First-principles data

* triclinic Li3IrO4 (space group P-1, triclinic): r²SCAN unit-cell edge length a 3.057 Å, b 4.987 Å, length of lattice vector c 5.055 Å